Computed values

Formula; Case; Method; Remark; Vibrational frequency in the harmonic approximation [cm⁻¹]; Harmonic band position after H → D exchange [cm⁻¹]
OH-terminated α-cristobalite SiO₂(101) with 4.9 single Si-OH groups per nm²; "band of the antisymmetric Hf-N stretch of N bonded to two C and Hf (mixed with the rock of CH3 bonded to N; symmetric N-C stretch of CH3 bonded to N; one mode per cell) at the reacting site after the step Mg-O-H* + Hf(NMe2)4 → Mg-O-Hf(NMe2)3* + HNMe2 (earlier: MgCp2 binds at O-H and loses Cp as CpH, then H2O replaces the grafted group's Cp with OH, releasing CpH), 1.6 nm² cell"; r2SCAN+rVV10; "such values missed their lab check in r2SCAN+rVV10; the product may have lower forms"; 541; 481